Relaxed structures from a DFT study of In at the coincidence interface of Mo(110) with TiN(001)

They can include metastable forms and reference structures, such as a clean host or a free molecule. Learned potentials proposed many of the starting structures, and made any amorphous part.

A slab (InMo69N40Ti40), relaxed in r2SCAN with the first 32 atoms held:
150
Lattice="8.1857 0 0 1.819 10.29 0 0 0 33.25" pbc="T T F"
N 4.089 0.005 12.863
N 6.086 2.062 12.922
N 3.911 8.238 12.922
N 8.182 0.005 13.041
Ti 6.168 0.064 13.035
Ti 4.034 2.011 12.991
Ti 6.02 4.098 13.034
Ti 3.977 6.202 13.034
Ti 5.963 8.289 12.991
Ti 3.829 10.236 13.035
N 2.019 2.01 13.082
Ti 8.172 2.113 13.133
N 4.009 4.092 13.115
N 8.086 4.113 13.121
Ti 1.993 4.152 13.093
Ti 8.005 6.148 13.093
N 1.911 6.187 13.121
N 5.988 6.208 13.115
Ti 1.825 8.187 13.133
N 7.979 8.29 13.082
Mo 4.084 3.924 15.32
Mo 5.913 6.376 15.32
Mo 2.296 1.404 15.428
Mo 7.701 8.896 15.428
Mo 7.676 1.217 15.636
Mo 5.024 1.285 15.592
Mo 6.889 3.854 15.612
Mo 3.108 6.446 15.612
Mo 4.973 9.015 15.592
Mo 2.321 9.083 15.636
Mo 1.295 3.851 15.683
Mo 8.702 6.449 15.683
N 2.042 0.005 6.498
N 6.136 0.005 6.498
N 4.043 2.067 6.505
N 8.138 2.067 6.509
N 1.952 4.123 6.532
N 6.045 4.124 6.524
N 3.952 6.176 6.524
N 8.045 6.177 6.532
N 1.859 8.233 6.509
N 5.954 8.233 6.505
Ti 4.089 0.005 6.669
Ti 8.182 0.005 6.69
Ti 1.997 2.068 6.703
Ti 6.091 2.07 6.686
Ti 3.998 4.124 6.713
Ti 8.091 4.125 6.714
Ti 1.906 6.175 6.714
Ti 5.999 6.176 6.713
Ti 3.906 8.231 6.685
Ti 8 8.232 6.703
Ti 2.038 0.005 8.713
N 4.089 0.005 8.676
Ti 6.14 0.005 8.713
N 8.182 0.005 8.716
N 1.997 2.065 8.735
Ti 4.042 2.066 8.722
N 6.092 2.065 8.701
Ti 8.14 2.064 8.722
Ti 1.952 4.121 8.746
Ti 6.044 4.125 8.739
N 8.091 4.122 8.747
N 1.906 6.178 8.747
Ti 3.953 6.175 8.739
Ti 8.045 6.179 8.746
Ti 1.857 8.236 8.722
N 3.905 8.235 8.701
Ti 5.955 8.234 8.722
N 8.001 8.235 8.735
N 3.998 4.122 8.752
N 6 6.178 8.751
Ti 4.089 0.005 10.83
Ti 6.102 2.06 10.843
Ti 3.895 8.241 10.843
N 2.038 0.005 10.872
N 6.14 0.005 10.872
Ti 8.182 0.005 10.861
Ti 1.989 2.057 10.879
N 4.042 2.064 10.872
N 8.141 2.062 10.904
N 1.95 4.12 10.932
Ti 3.994 4.117 10.909
N 6.046 4.125 10.903
Ti 8.098 4.114 10.885
Ti 1.9 6.187 10.885
N 3.951 6.176 10.903
Ti 6.003 6.183 10.908
N 8.047 6.18 10.932
N 1.856 8.238 10.904
N 5.956 8.236 10.872
Ti 8.008 8.243 10.879
Mo 4.083 0.003 17.678
Mo 3.174 2.6 17.728
Mo 5.876 2.579 17.712
Mo 4.998 5.148 17.714
Mo 4.11 7.716 17.713
Mo 6.816 7.696 17.724
Mo 1.363 0.043 17.776
Mo 0.455 2.549 17.787
Mo 2.298 5.14 17.774
Mo 7.693 5.154 17.766
Mo 9.532 7.746 17.788
Mo 8.627 10.253 17.78
Mo 2.279 1.284 19.975
Mo 4.987 1.29 19.979
Mo 7.704 1.287 19.99
Mo 4.094 3.847 19.973
Mo 1.352 3.863 19.983
Mo 6.811 3.857 19.978
Mo 3.178 6.427 19.966
Mo 5.89 6.429 19.967
Mo 8.63 6.44 19.977
Mo 2.282 8.999 19.983
Mo 4.995 8.999 19.971
Mo 7.7 9.009 19.972
Mo 1.356 0.001 22.207
Mo 4.085 0.018 22.217
Mo 3.163 2.575 22.21
Mo 5.88 2.558 22.232
Mo 8.634 2.566 22.213
Mo 2.266 5.143 22.192
Mo 4.989 5.138 22.203
Mo 7.701 5.127 22.208
Mo 4.088 7.732 22.214
Mo 6.814 7.714 22.201
Mo 9.534 7.709 22.193
Mo 8.641 10.282 22.192
Mo 5.023 1.268 24.439
Mo 7.713 1.317 24.404
Mo 1.339 3.863 24.426
Mo 3.187 6.414 24.431
Mo 5.906 6.423 24.433
Mo 8.642 6.427 24.439
Mo 4.981 9.001 24.443
Mo 7.672 9.005 24.391
Mo 2.291 1.255 24.456
Mo 4.082 3.837 24.461
Mo 6.799 3.876 24.462
Mo 2.237 9.025 24.468
Mo 0.518 2.545 26.542
Mo 4.996 5.193 26.536
Mo 7.727 5.222 26.52
Mo 1.394 7.688 26.513
Mo 4.109 7.654 26.524
Mo 6.83 7.719 26.516
Mo 3.194 10.259 26.478
Mo 2.961 2.657 26.572
Mo 2.285 5.105 26.591
In 6.642 0.105 26.827

A slab (InMo70N40Ti40), relaxed in r2SCAN with the first 32 atoms held:
151
Lattice="8.1857 0 0 1.819 10.29 0 0 0 33.25" pbc="T T F"
N 4.089 0.005 12.863
N 6.086 2.062 12.922
N 3.911 8.238 12.922
N 8.182 0.005 13.041
Ti 6.168 0.064 13.035
Ti 4.034 2.011 12.991
Ti 6.02 4.098 13.034
Ti 3.977 6.202 13.034
Ti 5.963 8.289 12.991
Ti 3.829 10.236 13.035
N 2.019 2.01 13.082
Ti 8.172 2.113 13.133
N 4.009 4.092 13.115
N 8.086 4.113 13.121
Ti 1.993 4.152 13.093
Ti 8.005 6.148 13.093
N 1.911 6.187 13.121
N 5.988 6.208 13.115
Ti 1.825 8.187 13.133
N 7.979 8.29 13.082
Mo 4.084 3.924 15.32
Mo 5.913 6.376 15.32
Mo 2.296 1.404 15.428
Mo 7.701 8.896 15.428
Mo 7.676 1.217 15.636
Mo 5.024 1.285 15.592
Mo 6.889 3.854 15.612
Mo 3.108 6.446 15.612
Mo 4.973 9.015 15.592
Mo 2.321 9.083 15.636
Mo 1.295 3.851 15.683
Mo 8.702 6.449 15.683
In 5.959 8.208 4.22
N 2.033 0.018 6.528
N 6.14 0.012 6.522
N 4.043 2.07 6.508
N 8.138 2.065 6.517
N 1.953 4.123 6.54
N 6.047 4.121 6.524
N 3.948 6.169 6.547
N 1.859 8.233 6.504
Ti 4.084 0.036 6.629
N 8.055 6.166 6.565
Ti 3.874 8.235 6.65
N 5.955 8.234 6.551
Ti 8.18 0.008 6.691
Ti 1.993 2.068 6.704
Ti 6.096 2.069 6.687
Ti 3.996 4.125 6.712
Ti 8.095 4.123 6.715
Ti 6.008 6.145 6.66
Ti 1.91 6.17 6.716
Ti 8.032 8.225 6.661
Ti 2.043 0.003 8.718
N 4.089 0.004 8.662
Ti 6.134 0.003 8.714
N 8.181 0.006 8.717
N 1.997 2.065 8.736
Ti 4.044 2.065 8.727
N 6.092 2.064 8.704
Ti 8.138 2.064 8.729
Ti 6.042 4.124 8.741
N 8.092 4.122 8.748
N 1.907 6.177 8.749
Ti 3.959 6.179 8.74
N 6.001 6.18 8.728
Ti 1.858 8.236 8.729
N 3.909 8.235 8.687
Ti 5.954 8.236 8.674
N 7.997 8.235 8.716
Ti 1.955 4.121 8.754
N 3.998 4.123 8.753
Ti 8.041 6.18 8.754
Ti 4.089 0.002 10.836
Ti 6.104 2.058 10.842
Ti 3.895 8.241 10.849
N 2.039 0.004 10.874
N 6.139 0.004 10.874
Ti 8.182 0.001 10.86
Ti 1.988 2.055 10.879
N 4.042 2.062 10.872
N 8.141 2.062 10.907
N 1.95 4.12 10.933
Ti 3.994 4.118 10.904
N 6.046 4.127 10.901
Ti 8.098 4.116 10.883
Ti 1.9 6.189 10.879
N 3.953 6.176 10.905
Ti 6.003 6.188 10.929
N 8.046 6.181 10.935
N 1.856 8.238 10.902
N 5.957 8.235 10.864
Ti 8.008 8.243 10.895
Mo 4.087 0.005 17.677
Mo 3.175 2.599 17.727
Mo 5.878 2.579 17.711
Mo 4.997 5.149 17.71
Mo 4.117 7.72 17.712
Mo 6.819 7.7 17.727
Mo 1.365 0.044 17.778
Mo 0.458 2.55 17.789
Mo 2.302 5.143 17.767
Mo 7.692 5.157 17.767
Mo 9.536 7.749 17.788
Mo 8.629 10.255 17.778
Mo 2.292 1.28 19.977
Mo 4.992 1.293 19.978
Mo 7.704 1.289 19.986
Mo 1.355 3.856 19.975
Mo 4.099 3.858 19.971
Mo 6.814 3.864 19.972
Mo 3.178 6.434 19.972
Mo 5.893 6.439 19.971
Mo 8.638 6.442 19.975
Mo 2.288 9.01 19.986
Mo 5 9.005 19.978
Mo 7.7 9.018 19.976
Mo 1.351 0.009 22.209
Mo 4.085 0.004 22.25
Mo 0.458 2.576 22.199
Mo 3.171 2.583 22.21
Mo 5.88 2.555 22.21
Mo 4.995 5.148 22.194
Mo 7.716 5.137 22.183
Mo 2.275 5.16 22.184
Mo 4.11 7.742 22.21
Mo 6.819 7.714 22.209
Mo 9.532 7.721 22.198
Mo 8.638 10.288 22.209
Mo 2.278 1.27 24.448
Mo 7.688 1.312 24.428
Mo 1.335 3.864 24.418
Mo 4.102 3.855 24.438
Mo 6.821 3.874 24.383
Mo 3.168 6.423 24.382
Mo 5.888 6.443 24.435
Mo 8.654 6.432 24.418
Mo 2.3 8.985 24.428
Mo 7.71 9.027 24.447
Mo 4.987 1.312 24.473
Mo 5.001 8.986 24.472
Mo 3.036 2.573 26.51
Mo 8.604 2.612 26.515
Mo 1.382 7.682 26.514
Mo 6.946 7.719 26.508
Mo 1.158 0.106 26.578
Mo 2.325 5.085 26.56
Mo 7.658 5.207 26.558
Mo 8.824 10.189 26.577
Mo 4.581 6.28 26.747
Mo 5.401 4.011 26.751
